Simulation summary

MnFe8 (I4/mmm), (211) surface by DFT-r2SCAN => work function 4.3 eV